Computed values

compound & symmetry & system & functional & remark & result \\
\hline
MnBi₂S₄ & P-1 & point defect Al_{Mn} (site 2 of 2), 1 in 4 & HSE06 & not the ground state & calculated maximum gap around the Fermi energy 1.520 eV; calculated energy separation between the highest filled and lowest empty states 0.000 eV; net spin magnetisation per cell 14 μB; maximum local spin moment 4.490 μB \\
MgSn₂As₂ & R-3m & (11-20) face, 4.0 Å film & r2SCAN & - & VBM depth below vacuum 4.58 eV \\